Calculated properties

1. Sc8BiSb3S4 (Fmm2): r2SCAN+SOC (remark: doubtful: it includes the strain energy of another functional's geometry) energy of mixing from Sc2SbS and Sc2BiS in the Pmmn structure 1.238 meV/atom